Relaxed structures from a DFT study of Cd on Zn's site at the threading screw (c-type) dislocation in ZnO (P63mc)

They can include metastable forms and reference structures, such as a clean host or a free molecule. Learned potentials proposed many of the starting structures, and made any amorphous part.

The defect in the dipole's cell (CdO336Zn335), relaxed in r2SCAN:
672
Lattice="17.7143 -19.567 2.6031 20.9673 19.567 -2.603 0 0 10.4225" pbc="T T T"
O 27.646 12.123 -1.486
O 18.047 12.106 -1.396
O 16.453 14.871 -1.387
O 21.232 12.127 -1.262
O 24.444 12.129 -1.293
O 19.615 14.96 -1.157
Zn 14.756 10.241 -1.063
O 22.835 14.95 -1.098
Zn 16.396 7.481 -0.853
Zn 27.696 10.242 -0.909
Zn 16.376 12.985 -0.854
Zn 26.09 7.434 -0.773
Zn 18.004 10.238 -0.789
O 21.215 17.762 -0.833
Zn 19.613 7.439 -0.666
Zn 21.228 10.246 -0.673
Zn 24.464 10.245 -0.712
Zn 26.086 13.042 -0.7
Zn 17.994 4.654 -0.578
Zn 22.855 7.443 -0.639
Zn 22.843 13.044 -0.591
Zn 19.604 13.055 -0.644
Zn 24.496 4.64 -0.532
Zn 21.238 4.655 -0.476
Zn 17.961 15.846 -0.547
Zn 21.215 15.836 -0.4
Zn 19.63 1.882 -0.232
Zn 22.878 1.876 -0.221
O 5.125 4.638 -0.108
O 32.281 1.885 0.008
Zn 24.449 -0.887 0.131
Zn 1.86 0.898 0.099
Zn 5.107 0.887 0.1
Zn 37.281 0.892 0.14
O 8.301 4.77 0.089
Zn 14.595 -0.882 0.189
Zn 8.31 0.843 0.196
Zn 33.935 0.884 0.249
O 9.765 2.125 0.178
O 34.022 4.653 0.227
Zn 27.648 -0.844 0.254
O 9.993 7.457 0.42
Zn 16.342 -3.653 0.522
Zn 6.727 3.657 0.504
O 11.453 -4.642 0.621
Zn 26.059 -3.661 0.556
O 11.646 4.646 0.606
O 11.603 10.26 0.567
O 30.979 -4.647 0.692
O 30.801 4.648 0.707
Zn 30.872 -1.543 0.823
Zn 11.537 1.543 0.758
O 13.216 7.466 0.788
Zn 27.608 -6.573 0.948
Zn 13.128 -3.583 0.862
Zn 32.475 3.585 0.937
Zn 9.826 3.922 0.93
Zn 8.282 6.576 0.858
O 29.238 7.449 0.92
O 14.813 10.276 0.917
Zn 29.158 -3.921 1.004
O 8.276 -4.614 1.094
O 13.443 1.998 1.085
O 14.835 4.697 1.14
O 16.428 7.471 1.125
O 27.627 10.246 1.069
O 16.4 13.109 1.121
Zn 11.562 -6.495 1.246
O 32.779 -1.996 1.152
O 9.956 -1.716 1.204
O 27.626 4.618 1.17
Zn 11.54 6.525 1.22
O 26.028 7.439 1.203
O 18.021 10.283 1.188
Zn 30.868 -6.519 1.326
O 29.298 1.718 1.274
O 19.614 7.44 1.312
O 22.826 7.444 1.341
O 21.22 10.27 1.305
O 24.427 10.272 1.266
O 19.614 13.104 1.334
O 26.033 13.09 1.281
Zn 9.945 -9.321 1.385
O 5.095 -4.617 1.408
O 17.996 4.612 1.402
Zn 30.916 6.494 1.354
Zn 13.142 9.338 1.387
O 22.821 13.087 1.386
O 17.988 15.923 1.43
Zn 9.97 -3.692 1.512
O 21.217 4.62 1.504
O 24.442 4.618 1.451
Zn 29.298 9.313 1.542
Zn 8.346 -6.512 1.618
O 6.707 -1.814 1.584
O 26.054 1.817 1.633
Zn 29.317 3.694 1.589
Zn 14.735 12.139 1.551
O 21.207 15.894 1.577
Zn 32.482 -3.825 1.736
O 3.489 -1.812 1.744
O 35.691 -1.769 1.719
O 16.355 1.772 1.667
O 19.595 1.809 1.749
Zn 13.147 3.83 1.659
Zn 27.694 6.51 1.713
Zn 14.756 6.588 1.657
Zn 16.368 9.35 1.706
O 22.836 1.813 1.761
Zn 26.06 9.309 1.807
Zn 17.969 12.144 1.836
Zn 27.66 12.082 1.754
Zn 16.308 14.963 1.806
Zn 17.974 6.52 1.905
Zn 19.595 9.324 1.893
Zn 22.832 9.324 1.931
Zn 24.446 12.122 1.938
Zn 6.753 -3.745 2.009
Zn 16.337 3.725 1.997
Zn 21.216 6.525 2.012
Zn 24.456 6.523 1.958
Zn 21.203 12.126 1.968
O 17.928 -0.988 2.086
O 21.206 -0.975 2.078
O 24.474 -0.976 2.119
O 1.861 0.976 2.082
O 5.129 0.977 2.089
O 37.267 0.991 2.124
Zn 26.096 3.746 2.066
Zn 19.562 14.932 2.078
Zn 22.82 14.911 2.132
Zn 3.499 -3.737 2.176
O 14.559 -1.042 2.223
O 8.359 1.004 2.196
Zn 19.587 3.736 2.181
Zn 22.839 3.737 2.196
O 27.694 -1.006 2.254
Zn 8.261 -0.933 2.28
Zn 11.06 -0.644 2.262
Zn 30.401 0.645 2.329
Zn 27.601 0.932 2.34
Zn 14.632 0.965 2.289
O 33.901 1.043 2.282
O 19.578 -14.926 2.443
O 19.578 -3.746 2.367
O 22.841 -3.739 2.388
Zn 5.117 -0.963 2.445
Zn 33.97 -0.962 2.352
Zn 21.18 17.693 2.389
O 16.305 -14.93 2.53
O 21.227 -6.509 2.55
O 16.316 -3.741 2.499
O 26.089 -3.748 2.547
Zn 1.874 -0.954 2.493
Zn 37.306 -0.948 2.495
Zn 17.964 0.952 2.457
Zn 21.213 0.955 2.49
Zn 24.458 0.964 2.477
O 6.761 3.737 2.494
O 17.954 -12.161 2.627
O 21.209 -12.149 2.598
O 17.941 -6.51 2.602
O 24.425 -12.083 2.723
O 16.327 -9.327 2.747
O 19.586 -9.324 2.675
O 22.843 -9.296 2.666
O 24.461 -6.528 2.661
O 11.546 1.118 2.701
O 14.711 -12.117 2.818
O 14.719 -6.567 2.82
Zn 19.571 -1.822 2.799
Zn 22.831 -1.816 2.821
O 30.88 -1.119 2.765
Zn 3.492 1.817 2.808
O 8.361 6.558 2.834
O 26.081 -9.334 2.861
O 27.682 -6.558 2.925
O 13.076 -3.793 2.85
Zn 16.292 -1.795 2.852
Zn 6.72 1.81 2.919
Zn 35.635 1.793 2.905
O 9.955 3.844 2.882
O 32.422 3.793 2.925
Zn 17.958 -15.889 3.013
Zn 21.201 -15.894 2.995
O 13.09 -9.316 3.016
O 29.283 -3.844 2.955
Zn 26.052 -1.817 2.964
O 10.01 9.314 3.019
O 11.464 -12.114 3.126
Zn 17.969 -4.606 3.123
Zn 21.207 -4.607 3.066
Zn 5.107 4.6 3.117
Zn 14.72 -15.911 3.182
Zn 19.591 -13.095 3.193
Zn 22.816 -13.098 3.235
Zn 21.232 -10.281 3.221
Zn 19.594 -7.405 3.179
O 11.485 -6.504 3.226
Zn 24.43 -4.62 3.152
Zn 9.819 1.915 3.223
O 11.607 6.493 3.202
Zn 16.353 -13.103 3.291
Zn 17.96 -10.295 3.259
Zn 22.813 -7.424 3.266
O 30.929 -6.491 3.309
Zn 14.774 -4.668 3.318
Zn 29.153 -1.914 3.287
O 30.84 6.506 3.335
Zn 24.411 -10.235 3.39
O 9.875 -9.309 3.362
Zn 16.388 -7.457 3.358
Zn 26.013 -7.458 3.446
Zn 13.194 -1.931 3.413
Zn 8.256 4.675 3.394
Zn 34.122 4.662 3.393
O 13.215 9.291 3.366
Zn 13.138 -13.077 3.535
Zn 14.756 -10.261 3.488
Zn 27.583 -4.67 3.467
O 9.762 -3.838 3.481
Zn 32.539 1.929 3.48
O 29.236 9.315 3.522
O 14.819 12.111 3.527
Zn 27.648 -10.241 3.644
Zn 13.161 -7.45 3.646
O 8.245 -6.547 3.598
O 13.144 3.587 3.627
O 29.117 3.839 3.559
O 14.793 6.459 3.631
Zn 9.931 7.446 3.639
O 32.473 -3.582 3.704
O 27.603 6.552 3.693
O 16.414 9.287 3.682
O 27.626 12.111 3.732
Zn 11.545 -10.265 3.796
Zn 29.25 -7.43 3.755
Zn 11.543 -4.619 3.818
O 26.017 9.325 3.785
Zn 11.552 10.262 3.803
O 18.022 12.117 3.812
O 16.431 14.948 3.778
Zn 30.805 -4.631 3.945
Zn 11.477 4.64 3.861
Zn 30.895 4.617 3.906
O 18.004 6.466 3.884
O 24.422 6.481 3.939
O 19.621 9.293 3.871
O 22.826 9.306 3.911
O 21.225 12.127 3.948
O 24.435 12.144 3.917
Zn 9.946 -7.454 4.014
O 6.673 -3.65 3.998
O 11.342 -1.38 3.974
O 30.692 1.371 4.044
O 16.376 3.649 3.975
O 21.217 6.483 3.99
Zn 13.126 7.441 4.036
O 26.028 3.654 4.055
Zn 29.302 7.447 4.135
Zn 14.755 10.247 4.15
O 19.612 14.949 4.061
O 22.837 14.955 4.112
O 3.458 -3.676 4.155
O 19.595 3.679 4.158
O 22.814 3.678 4.175
O 8.174 -0.796 4.261
O 14.615 0.85 4.288
O 27.526 0.795 4.321
Zn 12.775 1.73 4.346
Zn 14.691 4.612 4.332
Zn 27.68 10.231 4.311
Zn 16.361 13.056 4.321
Zn 8.268 -4.763 4.376
Zn 9.554 -2.145 4.354
Zn 32.106 -1.722 4.417
O 5.052 -0.882 4.425
O 33.947 -0.838 4.352
O 17.941 0.898 4.433
Zn 28.904 2.141 4.421
Zn 16.352 7.434 4.354
Zn 26.042 7.48 4.445
Zn 17.979 10.242 4.411
O 21.22 17.758 4.371
O 1.839 -0.894 4.472
O 37.272 -0.888 4.471
O 21.192 0.9 4.468
O 24.407 0.886 4.456
Zn 27.62 4.761 4.453
Zn 19.586 7.44 4.54
Zn 21.211 10.246 4.537
Zn 24.442 10.265 4.501
Zn 26.078 13.055 4.513
Zn 5.096 -4.655 4.634
Zn 17.942 4.641 4.636
Zn 22.828 7.451 4.574
Zn 19.592 13.043 4.565
Zn 22.832 13.05 4.62
Zn 21.201 4.659 4.734
Zn 24.443 4.655 4.678
Zn 17.959 15.824 4.675
O 16.346 -1.852 4.84
O 19.602 -1.857 4.78
O 22.875 -1.855 4.803
Zn 35.581 -1.851 4.849
O 3.519 1.868 4.79
Zn 16.246 1.86 4.797
Zn 21.214 15.834 4.806
Zn 6.67 -1.874 4.906
O 26.166 -1.861 4.95
O 6.818 1.854 4.903
O 35.688 1.874 4.895
O 17.954 -15.818 4.994
O 21.212 -15.826 4.977
O 21.245 -4.598 5.042
Zn 3.46 -1.882 4.981
Zn 19.558 1.88 4.971
Zn 22.807 1.883 4.998
Zn 26.019 1.876 4.957
O 19.599 -7.248 5.14
O 17.951 -4.596 5.099
O 24.502 -4.64 5.137
O 5.153 4.63 5.1
O 14.689 -15.829 5.16
O 22.866 -13.069 5.213
O 19.596 -13.044 5.174
O 17.825 -10.35 5.223
O 21.379 -10.327 5.185
O 22.851 -7.427 5.248
O 29.493 -1.884 5.219
O 10.147 1.878 5.154
O 16.313 -13.076 5.268
O 16.383 -7.48 5.338
O 14.787 -4.762 5.299
Zn 17.983 -0.88 5.308
Zn 21.232 -0.891 5.306
Zn 24.498 -0.882 5.349
Zn 1.886 0.897 5.311
Zn 5.147 0.889 5.317
Zn 37.325 0.891 5.345
Zn 17.95 -17.743 5.424
O 24.501 -10.233 5.364
O 26.099 -7.446 5.423
O 27.753 -4.652 5.437
O 13.324 -2.116 5.388
Zn 14.774 -0.829 5.405
Zn 8.494 0.881 5.401
O 8.41 4.646 5.365
O 34.132 4.777 5.374
O 13.095 -13.005 5.51
O 14.685 -10.238 5.465
Zn 27.838 -0.885 5.46
Zn 34.121 0.845 5.468
O 32.668 2.13 5.455
O 13.094 -7.448 5.63
Zn 19.605 -3.661 5.596
Zn 22.864 -3.653 5.622
O 10.008 7.443 5.619
Zn 19.589 -14.954 5.672
O 29.343 -7.456 5.735
Zn 16.348 -3.632 5.716
Zn 6.747 3.654 5.737
Zn 16.347 -14.977 5.773
Zn 21.234 -12.166 5.835
O 11.474 -10.255 5.777
Zn 17.971 -6.422 5.838
Zn 21.241 -6.421 5.792
O 11.442 -4.636 5.816
Zn 26.086 -3.657 5.789
O 11.636 4.641 5.833
O 11.604 10.247 5.782
Zn 17.96 -12.188 5.867
Cd 19.601 -9.288 5.856
Zn 22.867 -9.288 5.913
Zn 24.453 -6.467 5.893
O 30.972 -4.649 5.918
O 30.79 4.652 5.905
Zn 14.768 -12.121 6.034
Zn 24.41 -12.103 5.965
Zn 16.347 -9.337 5.994
O 9.873 -7.454 5.997
Zn 11.55 -1.535 5.967
Zn 30.898 1.544 6.037
O 13.204 7.44 6.012
Zn 26.068 -9.299 6.098
Zn 14.805 -6.568 6.066
Zn 27.67 -6.488 6.144
Zn 13.26 -3.913 6.139
Zn 29.299 -3.584 6.148
Zn 9.961 3.583 6.074
Zn 8.337 6.489 6.053
O 29.229 7.478 6.118
O 14.813 10.249 6.127
Zn 32.61 3.923 6.217
Zn 13.136 -9.318 6.25
O 9.644 -1.988 6.297
O 14.813 4.612 6.305
O 16.412 7.436 6.33
O 27.641 10.289 6.29
O 16.451 13.014 6.3
Zn 11.552 -12.13 6.369
Zn 11.548 -6.515 6.429
O 8.254 -4.688 6.351
O 13.136 1.715 6.418
O 28.991 1.998 6.365
O 27.605 4.702 6.428
O 26.017 7.477 6.423
O 18.032 10.236 6.388
O 32.474 -1.717 6.487
Zn 11.526 6.494 6.457
Zn 30.901 6.525 6.539
O 19.62 7.427 6.52
O 21.228 10.264 6.517
O 24.429 10.286 6.479
O 19.631 13.086 6.545
O 26.052 13.108 6.492
Zn 9.941 -9.326 6.594
Zn 30.858 -6.494 6.565
O 5.092 -4.603 6.614
O 17.997 4.614 6.619
O 22.83 7.442 6.553
Zn 13.143 9.316 6.596
O 22.836 13.09 6.598
Zn 13.12 3.692 6.724
O 21.225 4.614 6.715
O 24.445 4.614 6.658
Zn 14.753 12.116 6.742
O 18.028 15.916 6.663
Zn 32.454 -3.693 6.801
O 35.719 -1.813 6.846
O 16.384 1.813 6.795
Zn 14.744 6.51 6.83
Zn 29.305 9.339 6.755
O 21.241 15.893 6.784
Zn 8.332 -6.579 6.867
Zn 9.941 -3.821 6.87
O 6.733 -1.766 6.879
O 26.082 1.772 6.93
Zn 29.289 3.827 6.948
Zn 16.367 9.317 6.907
O 3.494 -1.804 6.963
O 19.603 1.811 6.954
O 22.845 1.806 6.98
Zn 27.683 6.588 6.962
Zn 26.07 9.35 7.026
Zn 18.012 12.081 7.049
Zn 17.974 6.522 7.114
Zn 19.611 9.305 7.105
Zn 22.843 9.323 7.143
Zn 16.438 14.805 7.061
Zn 6.751 -3.719 7.209
Zn 16.337 3.744 7.219
Zn 21.222 6.519 7.224
Zn 24.46 6.52 7.17
Zn 21.227 12.119 7.181
Zn 24.468 12.137 7.151
O 17.964 -0.98 7.297
O 21.232 -0.978 7.29
O 24.507 -0.991 7.333
O 1.883 0.98 7.294
O 5.16 0.993 7.301
O 37.301 0.983 7.334
Zn 26.098 3.724 7.267
Zn 19.613 14.912 7.286
Zn 22.854 14.914 7.344
O 17.97 -17.692 7.407
Zn 3.499 -3.731 7.393
O 14.736 -1.007 7.407
O 8.527 1.049 7.436
Zn 19.593 3.736 7.386
Zn 22.846 3.732 7.413
Zn 8.454 -0.957 7.503
O 27.868 -1.048 7.492
Zn 31.371 -0.642 7.542
Zn 12.029 0.646 7.475
Zn 14.832 0.931 7.494
O 34.077 1.008 7.468
O 22.857 -3.752 7.602
O 19.599 -3.745 7.579
Zn 34.17 -0.93 7.552
Zn 27.8 0.96 7.563
Zn 21.251 17.688 7.608
O 19.599 -14.923 7.652
O 16.338 -3.746 7.706
Zn 1.875 -0.951 7.704
Zn 37.314 -0.957 7.69
Zn 5.124 -0.946 7.67
Zn 24.468 0.948 7.705
Zn 17.975 0.961 7.654
Zn 21.218 0.953 7.702
O 6.768 3.748 7.715
O 16.338 -14.924 7.753
O 17.97 -12.136 7.848
O 21.23 -12.133 7.818
O 17.981 -6.526 7.821
O 21.215 -6.531 7.772
O 26.107 -3.752 7.767
O 24.468 -12.131 7.942
O 22.842 -9.329 7.892
O 24.467 -6.531 7.871
O 11.546 -1.117 7.912
O 14.751 -12.074 8.014
O 16.362 -9.33 7.972
O 19.597 -9.332 8.037
O 14.744 -6.559 8.042
Zn 19.601 -1.821 8.015
Zn 22.858 -1.826 8.031
O 30.892 1.121 7.978
Zn 3.517 1.827 8.016
O 8.364 6.567 8.028
O 26.088 -9.342 8.073
O 27.699 -6.571 8.118
O 13.14 -3.844 8.091
O 29.346 -3.797 8.136
Zn 16.376 -1.814 8.129
Zn 26.133 -1.805 8.114
Zn 6.794 1.802 8.067
O 10.012 3.796 8.062
Zn 17.983 -15.891 8.23
Zn 21.221 -15.894 8.208
O 13.096 -9.304 8.23
Zn 35.719 1.819 8.178
O 32.487 3.848 8.168
O 9.989 9.311 8.231
Zn 17.995 -4.614 8.32
Zn 21.222 -4.619 8.274
Zn 5.115 4.613 8.335
Zn 14.74 -15.909 8.375
Zn 19.605 -13.091 8.392
Zn 22.832 -13.105 8.445
O 11.478 -12.098 8.353
O 11.488 -6.486 8.412
Zn 24.451 -4.622 8.376
Zn 13.273 -1.914 8.433
O 11.601 6.505 8.438
Zn 16.367 -13.094 8.492
Zn 21.238 -10.287 8.524
Zn 19.607 -7.42 8.487
Zn 22.823 -7.44 8.461
O 30.928 -6.509 8.545
Zn 32.618 1.917 8.5
Zn 8.314 4.67 8.532
O 30.842 6.497 8.521
Zn 17.974 -10.297 8.561
Zn 24.433 -10.27 8.589
O 9.879 -9.28 8.574
Zn 16.413 -7.457 8.569
Zn 26.028 -7.458 8.646
Zn 14.837 -4.674 8.605
Zn 27.647 -4.669 8.604
Zn 9.894 1.934 8.626
O 13.21 9.304 8.576
Zn 14.77 -10.232 8.701
Zn 29.232 -1.933 8.69
O 13.325 3.839 8.693
Zn 34.187 4.675 8.68
O 29.246 9.3 8.733
O 14.829 12.102 8.725
Zn 13.192 -12.992 8.765
Zn 13.166 -7.434 8.849
O 8.299 -6.452 8.841
O 32.654 -3.841 8.77
O 9.947 -3.581 8.839
O 14.843 6.546 8.81
Zn 27.651 -10.26 8.853
O 29.298 3.586 8.916
O 27.658 6.464 8.936
Zn 9.923 7.444 8.859
O 16.432 9.318 8.887
Zn 11.545 -10.241 9.011
Zn 29.249 -7.442 8.975
Zn 11.545 4.62 9.032
O 26.043 9.296 9.002
Zn 11.539 10.249 9.011
Zn 11.614 -4.633 9.071
Zn 30.876 -4.619 9.117
O 18.025 6.476 9.096
O 24.446 6.469 9.148
O 19.638 9.289 9.084
O 22.839 9.3 9.122
Zn 9.966 -7.43 9.247
O 6.714 -3.643 9.187
O 11.744 1.379 9.187
O 26.069 3.648 9.244
O 16.415 3.65 9.209
Zn 30.965 4.636 9.157
O 21.238 6.479 9.202
Zn 13.141 7.45 9.228
O 31.079 -1.375 9.253
O 3.494 -3.674 9.371
O 19.632 3.677 9.366
O 22.851 3.676 9.391
Zn 29.322 7.436 9.367
Zn 8.399 -4.605 9.544
O 8.473 -0.839 9.502
O 34.245 -0.796 9.533
O 14.913 0.797 9.473
Zn 6.738 -7.424 9.563
Zn 32.868 -2.144 9.632
Zn 10.315 -1.723 9.558
O 5.149 -0.89 9.647
O 27.823 0.839 9.561
O 18.037 0.883 9.633
Zn 29.663 1.725 9.627
Zn 13.533 2.145 9.565
Zn 27.749 4.61 9.62
Zn 14.819 4.762 9.588
O 1.899 -0.894 9.683
O 37.367 -0.879 9.67
O 21.251 0.896 9.68
O 24.501 0.891 9.681
Zn 5.148 -4.635 9.847
Zn 6.844 -1.854 10.009
O 19.571 -1.867 9.997
O 22.837 -1.87 10.012
O 3.489 1.87 9.997
O 16.272 -1.854 10.112
O 26.083 -1.876 10.103
O 6.738 1.87 10.056
Zn 16.419 1.875 10.117
Zn 26.192 1.856 10.06
O 17.967 -15.817 10.21
O 21.221 -15.817 10.187
Zn 3.532 -1.875 10.184
Zn 35.755 -1.872 10.169
O 35.607 1.859 10.163
O 17.935 -4.629 10.302
O 21.207 -4.637 10.252
O 14.713 -15.817 10.365
O 19.592 -13.04 10.37
O 22.838 -13.049 10.422
O 22.835 -7.432 10.439
O 24.466 -4.65 10.356
O 12.943 -1.88 10.364
O 16.338 -13.035 10.473
O 17.957 -10.248 10.54
O 21.22 -10.246 10.503
O 16.332 -7.434 10.544
O 19.58 -7.422 10.466
Zn 17.943 -0.888 10.525
Zn 21.204 -0.896 10.518
Zn 17.975 -17.741 10.641
O 24.447 -10.246 10.564
O 26.05 -7.493 10.624
O 27.638 -4.775 10.584
O 14.679 -4.647 10.575
O 13.122 -13.003 10.741
O 14.715 -10.224 10.677
O 29.102 -2.128 10.665
O 13.081 -7.442 10.829
Zn 19.583 -3.672 10.81
Zn 22.826 -3.672 10.83
Zn 19.599 -14.944 10.885
Zn 16.371 -14.943 10.97
Zn 21.208 -12.141 11.046
O 11.485 -10.249 10.988
O 29.323 -7.46 10.959
Zn 21.217 -6.464 10.999
Zn 17.987 -12.145 11.076
Zn 19.594 -9.297 11.093
Zn 22.825 -9.282 11.114
Zn 17.964 -6.456 11.053
Zn 24.43 -6.479 11.101
Zn 24.407 -12.118 11.167
Zn 16.367 -9.289 11.199
O 9.884 -7.445 11.223
Zn 14.79 -12.1 11.264
Zn 26.025 -9.337 11.305
Zn 14.752 -6.489 11.267
Zn 13.151 -9.306 11.46
Zn 11.553 -12.128 11.569
O 17.937 -17.695 12.623
